Relaxed structures from a DFT study of interstitial Ga near the interface of amorphous HfO2 on amorphous In3GaZn2O8

They can include metastable forms and reference structures, such as a clean host or a free molecule. Learned potentials proposed many of the starting structures, and made any amorphous part.

A periodic cell (Ga11Hf40In30O160Zn20, charge +2, net moment 1 μB), relaxed in r2SCAN:
261
Lattice="11 0 0 0 11 0 0 0 26.6804" pbc="T T T"
In 1.793 9.142 0.054
O 4.016 5.617 0.249
O 5.101 10.883 0.47
O 0.928 7.155 0.677
O 3.54 8.186 0.7
Ga 0.607 3.896 0.776
O 10.309 5.238 0.845
In 9.509 1.77 0.906
Zn 5.182 1.742 1.132
O 6.978 5.402 1.506
O 9.053 7.373 1.55
O 7.389 9.609 1.515
Zn 7.025 7.511 1.568
O 0.701 9.866 1.72
O 1.88 4.973 1.829
In 9.571 9.453 1.768
In 1.827 0.771 1.921
O 0.551 2.416 1.855
In 4.828 9.476 1.981
In 3.798 6.49 2.227
O 3.562 2.044 2.313
In 8.889 5.23 2.413
Ga 0.773 6.371 2.448
Zn 7.231 0.326 2.478
O 9.242 0.397 2.495
O 6.497 2.252 2.493
Zn 6.03 4.086 2.551
O 9.172 3.157 2.759
O 5.437 7.618 2.83
O 3.059 10.337 2.924
O 2.143 7.284 3.25
Zn 3.096 3.646 3.27
O 4.607 4.95 3.456
O 5.712 10.674 3.568
O 10.506 5.959 3.655
In 1.5 9.172 3.748
Zn 4.149 0.798 3.847
O 10.275 9.07 3.871
Zn 7.803 2.434 4.015
In 0.009 3.228 4.021
O 0.709 1.149 4.244
O 7.894 5.605 4.271
In 9.922 0.06 4.583
O 1.86 3.997 4.646
In 9.264 7.379 4.726
In 5.807 6.588 4.752
O 7.312 8.11 4.842
O 7.972 0.652 4.926
In 6.612 9.921 5.369
O 3.47 1.334 5.5
O 9.799 3.621 5.639
O 3.834 6.895 5.648
O 7.056 3.08 5.697
O 1.846 9.255 5.789
Ga 8.1 4.628 5.898
In 2.608 5.219 6.191
In 1.529 1.06 6.269
O 4.729 9.69 6.348
O 6.341 5.497 6.411
O 9.905 7.936 6.596
Ga 3.36 8.431 6.559
O 10.647 10.998 6.556
Ga 4.254 0.402 6.918
Zn 5.498 3.573 6.9
In 7.618 1.411 6.997
Zn 0.341 9.134 7.044
O 7.47 10.337 7.224
O 5.557 1.56 7.424
O 1.016 5.511 7.442
O 3.82 4.226 7.5
O 8.85 5.295 7.467
In 10.595 3.952 7.686
O 2.735 0.262 7.914
O 0.86 2.226 7.928
Ga 9.153 7.034 7.976
O 9.085 2.32 8.09
Zn 6.369 6.047 8.226
O 2.852 8.065 8.294
In 10.302 0.561 8.592
O 6.329 4.066 8.815
O 7.545 7.54 8.774
O 0.511 9.757 8.898
Zn 1.474 6.692 8.96
In 7.032 9.658 9.118
O 10.443 7.01 9.301
Zn 5.412 1.297 9.443
Zn 2.128 1.931 9.376
In 2.645 9.786 9.55
In 4.302 4.45 9.567
O 4.972 10.362 9.611
O 7.287 1.192 9.692
O 9.06 10.018 9.746
In 8.021 3.354 9.761
O 10.056 4.235 9.812
O 3.982 2.431 9.896
O 5.273 6.416 9.853
O 2.64 5.638 10.239
Ga 10.525 8.787 10.281
O 10.431 1.198 10.537
O 1.364 8.014 10.736
O 2.323 0.451 10.765
Ga 9.812 5.904 10.791
In 7.009 7.06 11.041
In 3.744 7.21 11.085
O 1.658 2.956 11.213
O 8.013 5.257 11.169
O 6.659 9.092 11.193
In 8.52 0.56 11.252
O 9.18 7.655 11.342
In 10.607 3.032 11.592
O 3.551 9.158 11.64
Ga 5.157 10.121 11.58
Zn 0.761 0.384 11.849
O 8.495 2.684 11.776
In 3.567 1.915 11.948
O 4.06 4.076 12.093
In 2.037 4.794 12.116
O 10.81 9.695 12.094
O 5.449 0.887 12.24
O 10.879 5.244 12.194
O 5.374 6.789 12.558
In 1.359 8.37 12.809
Zn 8.067 4.215 12.897
O 8.071 10.703 13.048
In 9.129 8.8 13.104
O 10.838 1.52 13.167
Ga 4.995 5.114 13.244
O 2.571 6.599 13.236
O 2.645 1.011 13.621
O 5.217 9.86 13.709
O 6.413 4.117 13.79
O 10.715 7.526 13.896
O 1.248 3.951 13.98
Zn 5.859 8.048 14.031
O 7.713 7.695 14.057
Hf 6.373 0.422 14.207
O 9.207 4.617 14.41
Hf 10.987 5.61 14.37
Zn 3.399 10.371 14.377
Zn 9.787 0.745 14.667
Hf 1.195 2.056 14.688
O 2.234 8.793 14.723
O 4.333 5.305 14.994
O 5.207 1.95 15.084
Hf 3.158 6.982 15.328
O 8.098 0.426 15.391
O 0.507 10.991 15.397
Zn 8.282 6.731 15.557
O 10.433 2.447 15.68
Hf 5.828 3.912 15.744
O 4.883 8.01 15.724
O 1.497 5.936 15.851
O 5.866 10.788 16.209
O 2.47 2.387 16.252
O 9.992 5.972 16.262
O 7.492 2.811 16.358
Hf 9.246 3.883 16.409
O 6.964 5.455 16.378
O 3.159 10.699 16.37
Hf 1.352 9.756 16.648
Hf 4.347 1.246 16.82
O 7.627 7.963 17.052
Hf 7.809 0.924 17.293
O 2.511 7.833 17.322
O 10.812 8.297 17.333
Hf 5.829 8.982 17.269
O 4.672 3.454 17.356
O 0.13 4.136 17.603
Hf 0.598 6.41 17.631
O 9.534 10.699 17.636
Hf 1.997 3.315 17.927
O 8.62 4.655 18.219
O 5.948 1.317 18.295
O 9.216 2.071 18.29
Hf 7.054 6.027 18.338
Hf 9.06 8.832 18.3
O 5.283 7.346 18.408
O 7.266 10.082 18.515
O 1.358 10.628 18.508
O 3.369 1.892 18.687
O 2.18 5.207 18.729
O 4.606 9.834 18.77
O 0.863 2.117 19.093
Hf 3.486 8.109 19.178
Hf 10.478 0.55 19.253
Hf 5.206 3.015 19.393
Hf 10.032 3.681 19.421
O 6.059 4.784 19.433
O 10.65 5.887 19.515
O 8.314 7.208 19.473
O 1.439 7.739 19.769
O 10.097 9.448 19.923
Hf 2.579 0.581 20.053
Hf 6.192 10.993 20.141
O 6.766 2.259 20.504
Hf 1.5 5.793 20.61
O 3.668 6.688 20.614
O 9.845 1.963 20.729
O 4.528 1.069 20.773
O 8.698 4.483 20.76
O 2.932 9.625 20.768
O 0.708 0.155 20.999
O 0.508 4.014 21.013
O 4.24 3.731 21.078
Hf 9.24 6.365 21.11
O 7.92 10.877 21.074
Hf 0.682 9.094 21.198
O 2.295 1.944 21.627
O 5.76 9.611 21.683
Hf 7.428 3.431 21.939
O 0.043 7.009 21.877
Hf 0.353 2.155 22.02
Hf 4.386 5.546 22.111
O 7.957 7.629 22.072
O 6.385 5.178 22.375
O 2.267 5.746 22.518
Hf 4.078 2.195 22.577
Hf 3.991 9.234 22.644
Hf 7.926 9.61 22.557
O 10.046 9.405 22.734
O 1.939 8.651 22.852
O 8.856 5.434 23.087
O 3.897 0.158 23.193
O 6.082 2.364 23.221
O 8.717 2.673 23.333
O 4.826 7.314 23.307
O 3.992 4.115 23.542
O 0.552 0.679 23.696
Hf 7.21 6.602 23.725
Hf 1.186 6.971 23.678
O 0.346 3.234 23.763
O 8.456 10.942 24.191
O 7.136 8.61 24.286
Hf 9.666 4.208 24.516
Hf 10.332 10.249 24.6
O 3.196 2.051 24.693
O 6.062 0.148 24.839
Hf 7.356 1.772 24.755
O 10.944 5.874 24.915
O 3.866 9.236 24.853
O 5.714 5.637 25.074
O 2.645 6.674 25.074
Hf 1.076 1.867 25.207
O 0.433 8.514 25.174
Hf 4.106 0.214 25.274
Hf 4.098 3.971 25.47
O 8.378 6.266 25.46
Hf 4.575 7.383 25.536
O 8.06 3.52 25.616
O 10.779 0.524 26.148
O 5.437 2.705 26.124
O 10.561 3.019 26.137
O 2.051 3.933 26.117
Hf 7.183 9.868 26.057
O 9.198 9.129 26.18
Zn 7.043 4.953 26.35
Hf 9.983 7.107 26.325
O 2.346 0.281 26.462
O 7.849 0.886 26.62
Ga 2.118 5.825 26.622
O 6.082 8.152 26.611

A periodic cell (Ga11Hf40In30O160Zn20, charge +2, net moment 1 μB), relaxed in r2SCAN:
261
Lattice="11 0 0 0 11 0 0 0 26.6804" pbc="T T T"
O 4.244 5.526 0.109
O 5.149 10.871 0.466
O 3.554 8.198 0.716
Ga 0.851 4.079 0.757
In 9.526 1.834 0.893
O 0.547 7.667 0.883
O 10.537 5.38 1.007
Zn 5.179 1.708 1.174
Ga 1.931 8.81 1.332
O 7.016 5.309 1.5
Zn 6.985 7.42 1.534
O 8.939 7.359 1.571
O 7.33 9.604 1.572
In 1.895 0.898 1.78
In 9.589 9.439 1.751
O 0.644 2.586 1.93
O 0.706 10.117 1.892
O 1.978 5.069 2.05
In 3.731 6.341 1.987
In 4.966 9.42 1.955
O 3.6 2.068 2.386
In 8.93 5.254 2.404
Ga 0.694 6.437 2.36
Zn 7.241 0.332 2.489
O 9.239 0.413 2.477
O 6.5 2.237 2.504
Zn 6.014 4.067 2.546
O 9.165 3.171 2.748
O 5.355 7.492 2.76
O 3.071 10.279 2.779
O 2.059 7.661 2.946
Zn 3.037 3.687 3.306
O 4.592 4.934 3.436
O 5.702 10.645 3.596
O 10.534 6.027 3.709
Zn 4.134 0.752 3.808
O 10.236 9.113 3.9
Zn 7.809 2.455 4.012
In 0.023 3.212 3.971
In 1.45 9.438 3.957
O 7.883 5.588 4.246
O 0.708 1.072 4.274
In 9.866 0.101 4.582
In 5.725 6.539 4.676
In 9.218 7.394 4.696
O 1.864 3.808 4.804
O 7.244 8.078 4.806
O 7.927 0.66 4.926
In 6.584 9.889 5.379
O 3.431 1.179 5.478
O 9.789 3.579 5.593
O 3.744 6.846 5.625
O 7.037 3.08 5.696
Ga 8.074 4.63 5.863
O 1.829 9.197 5.917
In 2.57 5.168 6.238
In 1.505 1.149 6.292
O 6.294 5.504 6.372
O 4.718 9.617 6.396
O 10.629 0.014 6.56
O 9.836 7.956 6.58
Ga 3.359 8.353 6.618
Ga 4.218 0.334 6.935
Zn 5.483 3.564 6.898
In 7.58 1.405 7.002
Zn 0.258 9.142 7.079
O 7.454 10.327 7.214
O 5.514 1.53 7.395
O 8.831 5.293 7.42
O 3.806 4.194 7.525
O 0.977 5.514 7.459
In 10.555 3.952 7.665
O 2.698 0.28 7.936
O 0.837 2.253 7.952
Ga 9.119 7.028 7.958
O 9.063 2.318 8.07
Zn 6.33 6.043 8.193
O 2.869 8.028 8.358
In 10.276 0.566 8.595
O 6.32 4.058 8.791
O 7.513 7.526 8.756
O 0.487 9.756 8.915
Zn 1.44 6.681 8.991
In 7.007 9.641 9.107
O 10.405 7.009 9.283
Zn 5.393 1.286 9.43
Zn 2.11 1.932 9.397
In 4.302 4.434 9.59
In 2.619 9.787 9.557
O 4.957 10.356 9.592
O 7.272 1.199 9.667
O 9.032 10.017 9.736
In 8.004 3.354 9.757
O 10.031 4.232 9.795
O 5.263 6.394 9.842
O 3.974 2.419 9.903
O 2.628 5.622 10.237
Ga 10.496 8.782 10.289
O 10.408 1.196 10.537
O 1.318 7.989 10.738
O 2.302 0.447 10.777
Ga 9.793 5.9 10.782
In 6.991 7.049 11.038
In 3.73 7.199 11.066
In 8.49 0.561 11.245
O 1.642 2.952 11.21
O 7.997 5.25 11.16
O 6.632 9.079 11.172
O 9.159 7.653 11.335
In 10.592 3.031 11.594
O 3.527 9.148 11.606
Ga 5.138 10.111 11.579
O 8.476 2.682 11.768
Zn 0.74 0.383 11.859
In 3.562 1.907 11.956
O 4.055 4.072 12.083
In 2.027 4.787 12.118
O 10.793 9.693 12.091
O 5.442 0.879 12.223
O 10.864 5.236 12.179
O 5.357 6.787 12.542
In 1.347 8.361 12.808
Zn 8.066 4.215 12.898
O 8.043 10.688 13.031
In 9.116 8.797 13.104
O 10.822 1.521 13.169
Ga 4.982 5.115 13.241
O 2.565 6.592 13.222
O 2.636 1.007 13.62
O 5.199 9.85 13.679
O 6.407 4.122 13.775
O 10.701 7.521 13.884
O 1.236 3.943 13.971
O 7.701 7.675 14.035
Zn 5.849 8.042 14.023
Hf 6.367 0.407 14.209
O 9.213 4.604 14.403
Hf 10.984 5.607 14.366
Zn 3.392 10.366 14.381
Zn 9.79 0.742 14.684
Hf 1.188 2.049 14.694
O 2.232 8.786 14.711
O 4.337 5.306 14.992
O 5.217 1.95 15.066
Hf 3.158 6.985 15.33
O 8.101 0.398 15.388
O 0.513 10.99 15.395
Zn 8.287 6.743 15.552
O 10.431 2.44 15.694
Hf 5.845 3.91 15.736
O 4.887 8.007 15.717
O 1.497 5.932 15.837
O 2.477 2.393 16.238
O 5.843 10.771 16.178
O 7.507 2.801 16.344
O 9.996 5.973 16.251
Hf 9.249 3.893 16.417
O 6.994 5.442 16.37
O 3.155 10.701 16.361
Hf 1.351 9.758 16.664
Hf 4.35 1.246 16.803
O 7.64 7.966 17.039
Hf 7.837 0.927 17.293
O 4.688 3.448 17.338
O 2.517 7.83 17.313
O 10.82 8.291 17.321
Hf 5.837 8.978 17.266
O 0.134 4.142 17.597
Hf 0.609 6.406 17.626
O 9.563 10.703 17.652
Hf 1.993 3.305 17.921
O 8.641 4.654 18.226
O 5.96 1.316 18.264
O 9.205 2.064 18.327
Hf 7.079 6.027 18.332
Hf 9.08 8.831 18.303
O 5.298 7.344 18.4
O 7.272 10.085 18.474
O 1.387 10.619 18.512
O 3.374 1.893 18.672
O 2.204 5.201 18.704
O 4.607 9.837 18.774
O 0.849 2.104 19.064
Hf 3.497 8.108 19.184
Hf 10.476 0.541 19.299
Hf 5.212 3.014 19.374
Hf 10.06 3.679 19.436
O 6.092 4.767 19.412
O 8.345 7.202 19.448
O 10.685 5.894 19.51
O 1.478 7.748 19.783
O 10.162 9.409 19.914
Hf 2.605 0.564 20.044
Hf 6.231 0.031 20.105
O 6.782 2.241 20.47
Hf 1.553 5.793 20.593
O 3.699 6.681 20.606
O 4.546 1.073 20.744
O 9.881 1.975 20.766
O 8.738 4.495 20.778
O 2.96 9.607 20.828
O 0.743 0.151 21.004
O 0.547 4.017 20.997
O 8.002 10.879 20.956
O 4.297 3.764 21.075
Hf 9.294 6.384 21.106
Hf 0.699 9.096 21.269
O 2.318 1.964 21.566
O 5.843 9.664 21.675
Hf 7.423 3.44 21.904
O 0.11 7.028 21.875
O 8.005 7.678 22.009
Hf 0.395 2.155 22.051
Hf 4.464 5.584 22.126
O 6.474 5.222 22.333
Hf 4.086 2.251 22.546
O 2.313 5.678 22.495
Hf 7.988 9.651 22.491
Hf 4.097 9.288 22.627
O 10.062 9.512 22.656
O 1.961 8.684 23.026
O 8.994 5.534 23.094
O 3.969 0.197 23.192
O 6.09 2.362 23.197
O 8.689 2.759 23.336
O 4.857 7.364 23.272
O 4.072 4.21 23.583
O 0.575 0.662 23.718
Hf 7.343 6.644 23.718
Hf 1.166 6.747 23.716
O 0.32 3.249 23.774
O 8.51 0.06 24.081
O 7.33 8.635 24.3
O 3.136 2.107 24.446
Hf 9.648 4.218 24.58
Hf 10.27 10.307 24.602
Hf 7.381 1.768 24.724
O 6.148 0.116 24.796
O 0.043 8.306 24.85
O 4.093 9.336 24.845
O 0.013 5.743 25.031
O 5.887 5.756 24.955
O 2.608 7.002 25.073
Hf 4.227 0.47 25.266
Hf 1.092 1.92 25.261
In 2.039 9.133 25.267
Hf 3.962 3.926 25.51
O 8.451 6.163 25.487
Hf 4.597 7.266 25.498
O 8.022 3.477 25.679
O 5.215 2.445 26.034
Hf 7.157 9.868 26.098
O 10.771 0.586 26.166
O 10.584 3.14 26.227
O 2.144 3.572 26.244
Zn 7.009 4.976 26.319
Hf 10.024 7.137 26.297
O 9.197 9.225 26.273
O 2.465 0.629 26.422
O 7.867 0.885 26.61
O 6.054 8.156 26.612

A periodic cell (Ga11Hf40In30O160Zn20, charge +3), relaxed in r2SCAN:
261
Lattice="11 0 0 0 11 0 0 0 26.6804" pbc="T T T"
In 1.803 9.142 0.042
O 4.014 5.634 0.245
O 5.095 10.901 0.489
O 0.946 7.165 0.669
O 3.542 8.198 0.713
Ga 0.644 3.893 0.794
In 9.514 1.781 0.9
O 10.373 5.259 0.924
Zn 5.184 1.756 1.137
O 6.992 5.405 1.513
O 7.395 9.607 1.529
O 9.063 7.379 1.563
Zn 7.028 7.511 1.574
O 0.702 9.868 1.719
O 1.91 4.975 1.843
In 9.569 9.467 1.766
In 1.838 0.765 1.909
O 0.577 2.422 1.886
In 4.835 9.475 1.976
In 3.772 6.502 2.222
O 3.562 2.043 2.319
Zn 7.228 0.345 2.448
In 8.893 5.23 2.428
Ga 0.745 6.35 2.425
O 9.245 0.41 2.499
O 6.496 2.271 2.508
Zn 6.026 4.101 2.548
O 9.181 3.157 2.759
O 5.423 7.613 2.835
O 3.055 10.336 2.927
O 2.108 7.277 3.241
Zn 3.087 3.657 3.252
O 4.599 4.957 3.443
O 5.714 10.685 3.554
O 10.5 5.974 3.675
In 1.488 9.167 3.726
Zn 4.143 0.792 3.854
O 10.268 9.08 3.868
Zn 7.81 2.435 4.023
In 0.016 3.202 4.021
O 0.702 1.127 4.25
O 7.885 5.604 4.271
In 9.909 0.059 4.59
O 1.855 3.987 4.639
In 5.799 6.593 4.747
In 9.259 7.382 4.724
O 7.311 8.119 4.812
O 7.967 0.654 4.928
In 6.606 9.926 5.353
O 3.461 1.321 5.504
O 9.79 3.592 5.618
O 3.817 6.894 5.622
O 7.051 3.078 5.7
O 1.829 9.268 5.762
Ga 8.09 4.623 5.894
In 2.601 5.215 6.188
In 1.527 1.019 6.273
O 4.719 9.683 6.315
O 6.337 5.508 6.403
Ga 3.342 8.433 6.533
O 9.898 7.934 6.588
O 10.634 10.983 6.552
Ga 4.251 0.387 6.923
Zn 5.494 3.567 6.905
In 7.607 1.404 7.015
Zn 0.341 9.121 7.048
O 7.452 10.329 7.21
O 5.547 1.555 7.415
O 8.864 5.289 7.44
O 1.007 5.5 7.429
O 3.822 4.239 7.493
In 10.594 3.937 7.679
O 2.729 0.23 7.907
O 0.862 2.209 7.912
Ga 9.152 7.025 7.97
O 9.089 2.317 8.077
Zn 6.351 6.046 8.225
O 2.815 8.065 8.254
In 10.298 0.556 8.591
O 6.327 4.066 8.803
O 7.542 7.529 8.758
O 0.501 9.754 8.89
Zn 1.47 6.682 8.957
In 7.026 9.639 9.108
O 10.442 7.004 9.29
Zn 5.409 1.29 9.448
Zn 2.116 1.923 9.378
In 4.298 4.447 9.572
In 2.635 9.763 9.555
O 4.978 10.354 9.591
O 7.289 1.201 9.667
O 9.05 10.016 9.731
In 8.018 3.358 9.758
O 10.053 4.23 9.799
O 3.976 2.426 9.881
O 5.266 6.412 9.855
O 2.634 5.638 10.232
Ga 10.518 8.784 10.277
O 10.425 1.193 10.533
O 1.359 8.021 10.725
O 2.317 0.442 10.755
Ga 9.81 5.899 10.785
In 7.006 7.052 11.044
In 3.744 7.189 11.119
In 8.508 0.559 11.242
O 1.654 2.95 11.202
O 8.012 5.251 11.161
O 6.659 9.084 11.182
O 9.178 7.652 11.332
In 10.603 3.027 11.591
O 3.555 9.152 11.617
Ga 5.159 10.114 11.573
Zn 0.758 0.382 11.849
O 8.49 2.68 11.768
In 3.565 1.908 11.939
O 4.062 4.076 12.075
In 2.033 4.785 12.111
O 10.803 9.693 12.086
O 5.448 0.882 12.22
O 10.875 5.235 12.185
O 5.385 6.781 12.562
In 1.351 8.366 12.804
Zn 8.065 4.209 12.895
O 8.06 10.699 13.036
In 9.125 8.799 13.098
O 10.838 1.519 13.165
Ga 4.994 5.104 13.242
O 2.588 6.603 13.208
O 2.644 1.009 13.613
O 5.215 9.859 13.7
O 6.41 4.104 13.785
O 10.713 7.517 13.883
O 1.249 3.951 13.973
Zn 5.863 8.049 14.034
O 7.715 7.691 14.053
Hf 6.373 0.42 14.204
O 9.204 4.609 14.408
Hf 10.98 5.603 14.366
Zn 3.398 10.371 14.376
Zn 9.791 0.748 14.671
Hf 1.198 2.054 14.688
O 2.234 8.79 14.714
O 4.332 5.303 14.989
O 5.205 1.946 15.081
Hf 3.161 6.985 15.325
O 8.1 0.421 15.384
O 0.513 10.994 15.397
Zn 8.28 6.731 15.558
O 10.437 2.45 15.68
Hf 5.83 3.909 15.742
O 4.884 8.011 15.724
O 1.495 5.939 15.84
O 5.869 10.787 16.208
O 2.471 2.386 16.253
O 9.991 5.968 16.259
O 7.492 2.806 16.357
Hf 9.243 3.881 16.412
O 6.966 5.451 16.379
O 3.161 10.695 16.37
Hf 1.352 9.757 16.651
Hf 4.349 1.245 16.819
O 7.628 7.963 17.052
Hf 7.811 0.921 17.29
O 2.513 7.831 17.319
O 10.814 8.294 17.333
Hf 5.832 8.982 17.269
O 4.679 3.451 17.357
O 0.128 4.137 17.606
Hf 0.598 6.407 17.622
O 9.538 10.698 17.637
Hf 1.995 3.313 17.928
O 8.619 4.654 18.225
O 5.95 1.315 18.297
O 9.216 2.07 18.293
Hf 7.052 6.026 18.339
Hf 9.062 8.831 18.3
O 5.283 7.342 18.404
O 7.269 10.082 18.516
O 1.359 10.629 18.512
O 3.37 1.895 18.69
O 2.181 5.206 18.73
O 4.611 9.83 18.776
O 0.863 2.118 19.102
Hf 3.491 8.107 19.175
Hf 10.476 0.552 19.257
Hf 5.208 3.014 19.391
Hf 10.03 3.683 19.423
O 6.065 4.781 19.443
O 10.652 5.892 19.518
O 8.31 7.209 19.475
O 1.446 7.743 19.774
O 10.099 9.446 19.926
Hf 2.579 0.585 20.056
Hf 6.195 10.994 20.141
O 6.765 2.25 20.511
Hf 1.503 5.795 20.607
O 3.674 6.689 20.617
O 9.841 1.968 20.736
O 4.527 1.069 20.778
O 8.703 4.488 20.775
O 2.933 9.629 20.776
O 0.707 0.161 21.004
O 0.509 4.017 21.02
O 4.252 3.731 21.086
Hf 9.241 6.374 21.106
O 7.924 10.873 21.076
Hf 0.687 9.098 21.195
O 2.298 1.948 21.635
O 5.765 9.619 21.698
Hf 7.427 3.427 21.937
O 0.043 7.018 21.879
Hf 0.355 2.163 22.017
Hf 4.393 5.55 22.111
O 7.956 7.636 22.08
O 6.395 5.18 22.388
O 2.27 5.751 22.52
Hf 4.083 2.198 22.576
Hf 3.989 9.24 22.644
Hf 7.92 9.615 22.563
O 10.04 9.414 22.747
O 1.937 8.656 22.86
O 8.878 5.454 23.103
O 3.898 0.163 23.204
O 6.085 2.367 23.24
O 8.71 2.688 23.349
O 4.828 7.321 23.314
O 3.996 4.12 23.547
O 0.558 0.684 23.706
Hf 7.226 6.602 23.73
Hf 1.185 6.974 23.67
O 0.343 3.237 23.774
O 8.451 10.948 24.214
O 7.141 8.606 24.308
Hf 9.67 4.218 24.524
Hf 10.336 10.261 24.597
O 3.204 2.057 24.717
Hf 7.357 1.781 24.768
O 6.062 0.155 24.86
O 10.968 5.873 24.948
O 3.857 9.242 24.866
O 5.728 5.644 25.083
O 2.654 6.697 25.068
Hf 1.08 1.882 25.206
O 0.431 8.525 25.18
Hf 4.107 0.215 25.279
Hf 4.109 3.981 25.472
O 8.398 6.254 25.483
Hf 4.584 7.389 25.53
O 8.089 3.509 25.654
O 5.46 2.736 26.147
O 2.062 3.945 26.123
Hf 7.189 9.87 26.063
O 10.777 0.546 26.158
O 10.581 3.045 26.167
O 9.207 9.137 26.198
Hf 9.994 7.12 26.334
Zn 7.046 4.944 26.353
O 2.345 0.277 26.475
Ga 2.114 5.836 26.598
O 6.073 8.169 26.634
O 7.841 0.888 26.652
